First-principles data

Y3GeN3O2 [No. 42], under biaxial strain of +1.5% in the (001) plane by LDA => theoretical lowest direct bandgap 2.368 eV
ordered PdSe0.5Te0.5 [No. 187], under biaxial strain of -1% in the (11-20) plane by PBE => theoretical band gap Eg 0.00 eV